Computed values

According to optB88-vdW//rev-vdW-DF2, the elementary step CH$_{3}$OH* → CH$_{3}$O* + H* on CO-covered Mo(110) with 12.5 preadsorbed CO per nm² (surface cell area 1.12 nm²) (remark: the same calculation in rev-vdW-DF2 missed its lab check on clean surfaces' barriers) has an activation barrier from the adsorbed reactant of 0.64 eV, a reverse activation barrier from the separately adsorbed products of 1.46 eV and an energy of the transition state less that on the clean surface, both relative to the gas of 0.81 eV.
At the rev-vdW-DF2 level, bond cleavage in RhCl3* yielding RhCl2* and Cl* on the Al/Rh-terminated (110) facet of RhAl decorated with Rh adatoms at 15.8 nm⁻² (periodic surface cell of 1.01 square nanometres) (remark: this method missed its lab check on clean surfaces' barriers; the surface itself rearranges; it may split as it lands) shows an activation barrier from the adsorbed reactant of 0.20 eV.